DFT results

## LuYO2(O2) (Cm)
DFT-r2SCAN results
high-frequency dielectric constant ε∞: 3.92
ionic dielectric constant ε_ion: 7.05
RI: 1.98
birefringence: 0.153
normal-incidence reflectivity from ε∞: 0.108
electronic polarizability: 8.83 Å³ per formula unit

## AgMnSnS4 (Imma, orthorhombic)
DFT-HSE06 results
high-frequency dielectric constant ε∞: 9.42
RI: 3.07
birefringence: 0.373
normal-incidence reflectivity from ε∞: 0.259
electronic polarizability: 25.8 Å³ per formula unit

## Rh2O3(II)-type Al2O3
DFT-HSE06 results
high-frequency dielectric constant ε∞: 3.17
RI: 1.78
birefringence: 0.003
normal-incidence reflectivity from ε∞: 0.079
electronic polarizability: 4.17 Å³ per formula unit
measured: Al2O3 (phase not stated): electronic permittivity = 3.1 (from n squared), refractive index = 1.76 (mean index), size of the birefringence = 0.008

## SrBiO2Cl (Cmcm)
DFT-HSE06 results
high-frequency dielectric constant ε∞: 3.77
RI: 1.94
birefringence: 0.157
normal-incidence reflectivity from ε∞: 0.102
electronic polarizability: 11.5 Å³ per formula unit

## BaVTeO6 (P-31c, trigonal)
DFT-HSE06 results
high-frequency dielectric constant ε∞: 3.64
RI: 1.91
birefringence: 0.244
normal-incidence reflectivity from ε∞: 0.097
electronic polarizability: 15.0 Å³ per formula unit

## Pr2Sn2O7 (Fd-3m)
DFT-r2SCAN results
high-frequency dielectric constant ε∞: 4.18
ionic dielectric constant ε_ion: 12.6
RI: 2.05
birefringence: 0.000
normal-incidence reflectivity from ε∞: 0.118
electronic polarizability: 18.7 Å³ per formula unit

## α-Li3CrF6
r²SCAN+U and HSE06 results
high-frequency dielectric constant ε∞: 2.14
ionic dielectric constant ε_ion: 4.89
RI: 1.46
birefringence: 0.030
normal-incidence reflectivity from ε∞: 0.035
electronic polarizability: 6.51 Å³ per formula unit

## Ti2O2F3 (Cc)
DFT-HSE06 results
high-frequency dielectric constant ε∞: 3.92
RI: 1.98
birefringence: 0.144
normal-incidence reflectivity from ε∞: 0.108
electronic polarizability: 9.49 Å³ per formula unit

## Ag3O2(CO3)2 (P2_1/c, monoclinic)
PBEsol+U results
high-frequency dielectric constant ε∞: 13.3
RI: 3.64
birefringence: 1.654
normal-incidence reflectivity from ε∞: 0.324
electronic polarizability: 33.8 Å³ per formula unit
ωLO,max: 1486 cm^-1

## ZnSiO3 ilmenite
DFT-HSE06 results
high-frequency dielectric constant ε∞: 3.43
RI: 1.85
birefringence: 0.016
normal-incidence reflectivity from ε∞: 0.089
electronic polarizability: 4.79 Å³ per formula unit
measured: ZnSiO3 (amorphous): refractive index = 1.65 (at 589 nm)

## Sr3Co2TaO9 (C2, monoclinic)
DFT-HSE06 results
high-frequency dielectric constant ε∞: 7.91
RI: 2.81
birefringence: 1.081
normal-incidence reflectivity from ε∞: 0.226
electronic polarizability: 30.2 Å³ per formula unit

## CrSnS3 (R-3, rhombohedral)
r²SCAN+rVV10 and HSE06 results
high-frequency dielectric constant ε∞: 8.48
ionic dielectric constant ε_ion: 6.94
RI: 2.91
birefringence: 0.385
normal-incidence reflectivity from ε∞: 0.239
electronic polarizability: 17.8 Å³ per formula unit

## K2RhF6 (P-3m1, trigonal)
r²SCAN and HSE06 results
high-frequency dielectric constant ε∞: 2.35
ionic dielectric constant ε_ion: 4.02
RI: 1.53
birefringence: 0.030
normal-incidence reflectivity from ε∞: 0.044
electronic polarizability: 9.66 Å³ per formula unit

## SrCaZnSb2 (Cmc2_1, orthorhombic)
r²SCAN and r²SCAN+rVV10 results
high-frequency dielectric constant ε∞: 10.7
ionic dielectric constant ε_ion: 7.07
RI: 3.28
birefringence: 0.130
normal-incidence reflectivity from ε∞: 0.284
electronic polarizability: 26.7 Å³ per formula unit

## EuIr2P2 (P3_221, trigonal)
r²SCAN and PBEsol+U results
high-frequency dielectric constant ε∞: 34.3
ionic dielectric constant ε_ion: 15.2
RI: 5.86
birefringence: 0.713
normal-incidence reflectivity from ε∞: 0.502
electronic polarizability: 20.0 Å³ per formula unit

## GaAlSb2 (I-42d)
r²SCAN and r²SCAN+rVV10 results
high-frequency dielectric constant ε∞: 12.2
ionic dielectric constant ε_ion: 1.25
RI: 3.49
birefringence: 0.006
normal-incidence reflectivity from ε∞: 0.308
electronic polarizability: 21.7 Å³ per formula unit

## Cs2NaCrF6 (R-3m)
DFT-HSE06 results
high-frequency dielectric constant ε∞: 2.25
RI: 1.50
birefringence: 0.005
normal-incidence reflectivity from ε∞: 0.040
electronic polarizability: 11.9 Å³ per formula unit

## BiCuZrS4 (Imma)
DFT-r2SCAN results
high-frequency dielectric constant ε∞: 11.2
ionic dielectric constant ε_ion: 18.9
RI: 3.35
birefringence: 0.049
normal-incidence reflectivity from ε∞: 0.292
electronic polarizability: 28.8 Å³ per formula unit

## Ba3Ge2B6O16 (P-1, triclinic)
DFT-HSE06 results
high-frequency dielectric constant ε∞: 2.90
RI: 1.70
birefringence: 0.041
normal-incidence reflectivity from ε∞: 0.067
electronic polarizability: 29.7 Å³ per formula unit

## Rb3ZnBr5 (Pnma, orthorhombic)
r²SCAN and r²SCAN+rVV10 results
high-frequency dielectric constant ε∞: 2.80
ionic dielectric constant ε_ion: 3.25
RI: 1.67
birefringence: 0.011
normal-incidence reflectivity from ε∞: 0.064
electronic polarizability: 27.6 Å³ per formula unit
measured: Rb3ZnBr5 (phase not stated): refractive index = 1.656 (at 589 nm)

## sulvanite-type Cu3TaTe4
r²SCAN and r²SCAN+rVV10 results
high-frequency dielectric constant ε∞: 8.86
ionic dielectric constant ε_ion: 0.32
RI: 2.98
birefringence: 0.000
normal-incidence reflectivity from ε∞: 0.247
electronic polarizability: 35.5 Å³ per formula unit

## Sc2(SeO3)3·3H2O (R3c, rhombohedral)
DFT-r2SCAN results
high-frequency dielectric constant ε∞: 2.98
ionic dielectric constant ε_ion: 4.40
RI: 1.73
birefringence: 0.045
normal-incidence reflectivity from ε∞: 0.071
electronic polarizability: 26.7 Å³ per formula unit

## ZnGaAlTeSe3 (P1)
r²SCAN and r²SCAN+rVV10 results
high-frequency dielectric constant ε∞: 6.73
ionic dielectric constant ε_ion: 2.75
RI: 2.60
birefringence: 0.053
normal-incidence reflectivity from ε∞: 0.197
electronic polarizability: 27.9 Å³ per formula unit

## In2P2O7 (P2_1/c, monoclinic)
DFT-r2SCAN results
high-frequency dielectric constant ε∞: 3.10
ionic dielectric constant ε_ion: 12.2
RI: 1.76
birefringence: 0.010
normal-incidence reflectivity from ε∞: 0.076
electronic polarizability: 15.9 Å³ per formula unit